Computed values

- SrBe₂Br₆ in C2/m: HSE06 hybrid DFT calculated Eg (direct) 5.38 eV
- CsK2 in P63/mmc: r2SCAN meta-GGA calculated bandgap 0.0 eV
- SrHg₃ in P6₃/mmc: PBEsol with the coupling to phonons Sommerfeld constant γ 10.00 mJ/(mol K²)
- Li₈Ba in P3̄m1: r2SCAN meta-GGA density ρ 1.30 g/cm³, energy above the convex hull of competing phases 30 meV per atom, atomization energy per atom 1.60 eV/atom, total density of states (TDOS) at EF 0.58 per eV per atom
- SrCu in P63/mmc: vdW-DF-cx magnetic moment per atom 0.0 μB/atom
- KB₅C in Pm: G0W0 from r2SCAN minimum direct G0W0 band gap (r2SCAN starting point) 2.30 eV, energy difference between the lowest direct and fundamental quasiparticle gaps (G₀W₀, r²SCAN starting point) 0.02 eV
- RbCrI₃ in C2/c: r2SCAN+rVV10 magnetic moment per atom 0.0 μB/atom
- YInGe₂O₇ in C2: a calculation of effective masses (r2SCAN on HSE06's structure, without spin-orbit coupling) smallest principal effective mass of holes 1.25 m_e, mh* along the heaviest direction 5.82 m_e, separation ΔE between the top valence band and the next lower band at the hole band edge 0.43 eV, smallest splitting between the lowest and next conduction bands near the conduction band minimum 2.84 eV, minimum energy spacing between the highest and second-highest valence bands near the band edge 0.20 eV